1. GdKNaO₅Ta (100) surface (space group P4/nmm), 11.3 Å thick layer: MACE-MPA-0 (machine-learned potential) surface energy 0.68 J/m²
2. RbS₂Sb (001) surface (space group P1̄), 11.5 Å thick layer: HSE06 electron affinity 2.47 eV